Computed values

formula  system  functional  remark  ground-state Bader charge of C [e]  Bader charge on C in the core-hole state, including the charge of the hole [e]  ΔN_Bader of the adsorbate (core-hole state minus ground state, overestimates charge transfer)
Ru(0001) with one hcp-bound O atom per four top-layer Ru atoms (2×2 periodicity)  C atom (in C4H12N2Si; bonded to 3 H and N; C-N 1.48 Å; one of 2 alike) of reacted SiH2(NMe2)2 (split into C4H12N2Si (on O and Ru) and 2 × H (on Ru)), adsorption density 0.99 nm⁻²  r²SCAN on r²SCAN+rVV10 geometries  other products may be lower  0.29  -0.79  0.46
am-SiO2 with a surface OH concentration of 4.1 per nm²  C atom (in C8H18MoN2; bonded to N and 3 C; C-N 1.45 Å, C-C 1.53 Å) of the adsorbed product of the step O-H* + O-Mo(NtBu)2(NMe2)* → (O)2Mo(NtBu)2* + HNMe2 (earlier: Mo(NtBu)2(NMe2)2 binds at O-H and loses NMe2 as HNMe2), adsorption density 0.69 nm⁻²  r²SCAN on r²SCAN+rVV10 geometries  one small patch, and a learned potential made the glass; the surface is metastable, as it has a lower form; the product may have lower forms  0.41  -0.69  0.13